Sn2TlMn3Ti6 (No. 65); PBEsol (remark: without LO-TO splitting); top optical phonon: 303 cm⁻¹
ZnCs2GeTe4 (No. 121), same cell size and shape as Cs2ZnSnTe4; PET-OMat-S (machine-learned potential) (remark: without LO-TO splitting); top optical phonon: 217 cm⁻¹
IrAuO2 (No. 194), same cell size and shape as AuAlO2; HISS (remark: without LO-TO splitting); top optical phonon: 844 cm⁻¹
InZn3AgSe5 (No. 1), same cell size and shape as AgZn3InS5; PBEsol (remark: without LO-TO splitting); top optical phonon: 295 cm⁻¹
M'-type gadolinium tantalate, -1% (001) biaxial strain; r2SCAN (remark: without LO-TO splitting); top optical phonon: 816 cm⁻¹
lithium aluminum disulfide (LiAlS2) (No. 115); PET-OMAD-S (machine-learned potential) (remark: without LO-TO splitting); top optical phonon: 481 cm⁻¹
PbLaSbO6 (No. 149), P = 20 GPa; PBEsol (remark: without LO-TO splitting); top optical phonon: 733 cm⁻¹
cadmium diarsenide (CdAs2) (No. 98), -2% (001) biaxial strain; PBEsol (remark: without LO-TO splitting); top optical phonon: 255 cm⁻¹
AgBa2 (No. 164); WC (remark: without LO-TO splitting); top optical phonon: 110 cm⁻¹
NiCoB2 (No. 38); MACE-MPA-0 (machine-learned potential) (remark: without LO-TO splitting); top optical phonon: 692 cm⁻¹
Heusler Rh2MnGe; r2SCAN (remark: without LO-TO splitting); top optical phonon: 248 cm⁻¹
silver dicyanamide (AgC2N3) (No. 63); rev-vdW-DF2 (remark: without LO-TO splitting); top optical phonon: 2379 cm⁻¹
Pb3PtLa2 (No. 44); r2SCAN (remark: without LO-TO splitting); top optical phonon: 133 cm⁻¹
MoCrSi3C5 (No. 160); PBEsol (remark: without LO-TO splitting); top optical phonon: 803 cm⁻¹
Cd4SeTe3 (No. 123); LDA (remark: without LO-TO splitting); top optical phonon: 146 cm⁻¹
AlCuPt2 (No. 225); LDA (remark: without LO-TO splitting); top optical phonon: 286 cm⁻¹